Computed values

Co2TaTi (space group P4/mmm) was studied in HSEsol, where its density of states within about 0.2 eV of the Fermi level equals 0.208 states/eV per atom and its mean Fermi velocity equals 6.103 10⁵ m/s.

Within HSE06+D3, an atomically thin sheet of Pt2S3Se (space group Cm) (1 monolayer) (remark: doubtful) is found to have an ionization energy of 6.93 eV.

Within vdW-DF2, Ga replacing Si (site 5 of 5) in Ge5Si5C2 (space group P1) (sublattice concentration 1/10) is found to have a density of states within about 0.4 eV of the Fermi level of 0.127 states/eV per atom.

Within TM, the (11-20) face of PtBa2 (space group R-3m) (thickness t = 11.3 Å) is found to have a theoretical band gap of 0.00 eV.

CrGeO4 (space group I41md) was studied in LDA, where its density of states within about 0.4 eV of the Fermi level equals 0.204 states/eV per atom, its spin polarisation near the Fermi level equals 99.45 % and its largest spin moment on one atom equals 2.122 μB.

Within HSE06, AcNaPo2 (space group R-3m) is found to have a theoretical smallest direct gap of 2.309 eV.

Within r2SCAN-L, GaAl2PSb2 (space group Cm) is found to have a theoretical smallest direct gap of 1.188 eV.

Li2MgSiS4 (space group I-42m) was studied in PET-OMat-S (machine-learned potential), where its energy of formation equals -1.17 eV/atom.

Within PBEsol, the (001) surface of La3GeS2 (space group Immm) (18.8 Å film) is found to have a density of states within about 0.2 eV of the Fermi level of 0.368 states/eV per atom.

V7ScTa4 (space group C2221) (middle pair) was studied in HSE06 (remark: doubtful: it includes the strain energy of another functional's geometry), where its interaction energy of the pair (negative for attraction) equals -0.912 eV.

Within r2SCAN+rVV10, Ag replacing Pt in Cu2PtFe (space group I-4m2) (sublattice concentration 1/8) (remark: doubtful: it includes the strain energy of another functional's geometry) is found to have a substitution energy of 1.63 eV.

AgHoTe2 (space group P-421m) was studied in MGGAC, where its largest spin moment on one atom equals 3.863 μB.

CaYRh2 (space group P4/mmm) was studied in PBEsol, where its volume equals 19.3 Å³/atom.

Within PBEsol, the (110) face of AuNiLa2Mg4 (space group Amm2) (thickness t = 9.7 Å) is found to have a work function of 3.50 eV.

Within MACE-MPA-0 (machine-learned potential), NiPt3Co3 (space group R3m) is found to have a volume of 13.4 Å³/atom.

HfTi3Mo2C4N2 (space group C2) was studied in PBEsol, where its density of states within about 0.4 eV of the Fermi level equals 0.373 states/eV per atom and its highest zone-centre vibration of the computed cell equals 709.3 cm⁻¹.

Within vdW-DF-cx, an atomically thin sheet of Mo2WSe3Te3 (space group Cm) (1 monolayer) (remark: doubtful) is found to have an ionization energy of 4.96 eV.

Mo5Ti2Ta (space group P42/mmc) was studied in optB88-vdW, where its theoretical band gap equals 0.00 eV.

The (11-20) face of TlRuF6 (space group R-3m) (thickness t = 15.5 Å) was studied in HISS, where its ionization energy equals 10.11 eV.

Within r2SCAN, Sb replacing Cr in AlCr4W (space group F-43m) (sublattice concentration 1/16) is found to have a density of states within about 0.4 eV of the Fermi level of 0.589 states/eV per atom.

Within HSE06, the (100) surface of Si2CSn (space group Fmm2) (12.8 Å film) is found to have a theoretical band gap of 1.26 eV.

The (100) face of TiWO4 (space group P21212) (thickness t = 7.0 Å) was studied in LDA, where its work function equals 5.53 eV.

Within MVS, Co replacing Mn (next to 2 Fe and 6 Mn) in Fe4Mn3 (space group Fmm2) (16.7% Co doping) (remark: doubtful: the cells may be in different spin or electronic states, so their differences needn't come from the stated change) is found to have a density of states within about 0.4 eV of the Fermi level of 0.853 states/eV per atom, a spin polarisation near the Fermi level of -30.84 %, a net spin moment of the cell of 39.05 μB and a largest spin moment on one atom of 3.301 μB.

The (010) face of Sc6As2S (space group C2/m) (thickness t = 3.7 Å) was studied in HSE06, where its theoretical band gap equals 0.00 eV.

Within r2SCAN, the (110) face of MoV2 (space group I4/mmm) (thickness t = 12.8 Å) is found to have a density of states within about 0.2 eV of the Fermi level of 1.119 states/eV per atom.

ZnHgS2 (space group Pna21) was studied in EV93, where its theoretical smallest direct gap equals 1.262 eV.

Within PBEsol, neutral vanadium on the Mn site in MnCrVGe (space group F-43m) (supercell size: 32 atoms, reference: pure elements) is found to have a defect formation energy of 0.34 eV.

Within r2SCAN, N replacing O in InPtBa2O6 (space group Fm-3m) (sublattice concentration 1/24) is found to have a substitution energy of 4.14 eV.

Within PET-OMat-S (machine-learned potential), Zn replacing Cu in Al2CuNiPt2Ti2 (space group P-4m2) (sublattice concentration 1/4) is found to have a substitution energy of 0.10 eV.

Within MS1, a neutral Ta vacancy (next to 1 Ni and 3 Ru) in NiRuTa2Si2 (space group R3m) (cell size N_atoms = 24) (remark: doubtful: the moment doesn't fit the electron count, so bands are partly filled on this k-mesh) is found to have a net spin moment of the cell of 0.795 μB and a largest spin moment on one atom of 0.156 μB.

Within SG4, Ge replacing Al (site 1 of 3) in Al4Ag3MgCa2 (space group C222) (sublattice concentration 1/12) is found to have a density of states within about 0.4 eV of the Fermi level of 0.465 states/eV per atom.

VB3 (space group R-3m) was studied in r2SCAN, where its theoretical band gap equals 0.00 eV.